DFT results

* Bi6FeTi4O18 [Fmm2]: r2SCAN+U spacing between the uppermost valence band and the next one of like spin 0.62 eV
* BaAu2SnSe3S [P1]: r2SCAN+rVV10 m_e* at 4° from [101] 0.30 m₀, m_e* at 5° from [110] 0.46 m₀, m_e* at 6° from [011] 0.53 m₀
* Ga₄Ir₂NiSr [R3̄m, No. 166]: r²SCAN main component V_zz of the EFG tensor at Sr -0.68 ×10²¹ V/m², electric field gradient asymmetry η at the strontium nucleus 0.00, size of the Sr NMR quadrupolar coupling C_Q 4.99 MHz, highest Sr NQR frequency 0.831 MHz, main component V_zz of the EFG tensor at Ni 1.11 ×10²¹ V/m², electric field gradient asymmetry η at the nickel nucleus 0.00
* Rb3La2PuSe6 [C2/m]: r2SCAN+rVV10 shifted to the HSE06 gap refractive index at 589 nm nearly normal to the ab plane 2.09, index of refraction along b at a wavelength of 589 nm 2.23, refractive index n at 3° from [100] (λ = 589 nm) 2.23
* CuSi₂P₃ [Cc, No. 9]: r²SCAN hole effective mass at 21 degrees from the direction perpendicular to the ab plane 0.25 m₀, effective mass of holes at 21° to the a-axis 0.71 m₀, hole effective mass along b 6.7 m₀
* AlZn₂Au₂ [Cmc2₁, No. 36]: r²SCAN CIE 1976 lightness 83, CIELAB a* 2, yellowness (b*) -1, C* (CIELAB color) 2
* AgTiZr₄ [P4/mmm, No. 123]: r²SCAN nearest-neighbour bond length d(Zr–Ti) 2.99 Å, nearest-neighbour bond length d(Zr–Ag) 3.02 Å
* VTi₃N₄ [Cmmm, No. 65]: r²SCAN (remark: metallic, and in good metals electrons carry most of the heat) Pugh's ratio B/G 1.41, speed of longitudinal sound waves 9.97 km s⁻¹, transverse acoustic velocity 6.02 km s⁻¹, average sound velocity 6.66 km s⁻¹, Debye temperature 940 K, κ_ph,min 2.8 W/(m·K)
* BiSnNb₆ [Pm3̄, No. 200]: r²SCAN per-atom electron population of the occupied Bi(6s) states 1.4, Bi 6s-band center vs. E_F (occupied states) -12.04 eV, per-atom electron population of the occupied Bi(6p) states 3.3, Bi 6p-band center vs. E_F (occupied states) -4.00 eV
* Ir₁₂MnCr₃ [P4/mmm, No. 123]: r²SCAN avg. Bader vol. (Cr) 8.7 Å³, avg. Bader vol. (Mn) 9.1 Å³, avg. Bader vol. (Ir) 15.5 Å³
* Cu₉Ti [C2/m, No. 12]: r²SCAN 400–700 nm absorption cross section per volume of a sphere in water in the small-particle limit 13 μm²/μm³, 700–1350 nm absorption cross section per volume of a sphere in water in the small-particle limit 3.9 μm²/μm³
* AgRh₂Ba₅ [I4/mcm, No. 140]: r²SCAN (remark: metallic, and in good metals electrons carry most of the heat) Pugh's ratio B/G 3.63, speed of longitudinal sound waves 2.26 km s⁻¹, transverse acoustic velocity 1.01 km s⁻¹, average sound velocity 1.14 km s⁻¹, Debye temperature 104 K, κ_ph,min 0.22 W/(m·K)
* In₃CrTi₄ [P4/mmm, No. 123]: r²SCAN DOS at the Fermi level 0.57 per eV per atom
* InIr₆Ti₅ [Cmmm, No. 65]: r²SCAN ΔE_f -0.8 eV/atom
* CuAg₂HF₆ [Pmn2₁, No. 31]: r2SCAN+U mean atomic volume 13 Å³/atom
* eta-Ru₂Zr₄N: r²SCAN shear modulus μ 84.0 GPa, Young's modulus 219 GPa, Poisson's coefficient ν 0.30, density 8.17 g/cc, hydrostatic bulk modulus 186 GPa, A^U 0.00
* CoNa₃F₆ [P2₁/c, No. 14]: HSE maximum absolute local magnetic moment on Co (atomic-sphere integration) 3.22 μ_B, maximum absolute local magnetic moment on F (atomic-sphere integration) 0.10 μ_B
* InNiCoMg [F4̄3m, No. 216]: r²SCAN nearest-neighbour bond length d(Co–In) 2.67 Å, nearest-neighbour bond length d(Mg–Co) 2.67 Å, nearest-neighbour bond length d(Mg–Ni) 2.67 Å
* Zn₃RhSc₂ [R3̄m, No. 166]: r²SCAN unscreened free-electron (Drude) plasma energy 4.60 eV, smallest principal Drude plasma energy ħω_p 4.24 eV, energy of the lowest plasmon mode 13.59 eV, plasmonic quality factor −ε_1/ε_2 at 633 nm 0.22, α_s (opaque sample) 39 %, VLT (10 nm film) 30 %
* ZnNiCoTi [F4̄3m, No. 216]: r²SCAN (remark: metallic, and in good metals electrons carry most of the heat) Pugh's ratio B/G 2.00, speed of longitudinal sound waves 6.03 km s⁻¹, transverse acoustic velocity 3.30 km s⁻¹, average sound velocity 3.68 km s⁻¹, Debye temperature 475 K, κ_ph,min 1.3 W/(m·K)
* Mn₄ZrSc [F4̄3m, No. 216]: r²SCAN CIE 1976 lightness 78, CIELAB a* 3, yellowness (b*) 1, C* (CIELAB color) 3
* Np₂SrF₁₁ [Ibam, No. 72]: r2SCAN+U ΔE_f -3.8 eV/atom
* Ba2Ag5Zn5 [Pmmm]: r²SCAN DOS at the Fermi level 0.44 per eV per atom
* AlRuMnSc [F4̄3m, No. 216]: r²SCAN avg. Bader vol. (Sc) 10.0 Å³, avg. Bader vol. (Mn) 15.8 Å³, avg. Bader vol. (Ru) 25.3 Å³, avg. Bader vol. (Al) 10.1 Å³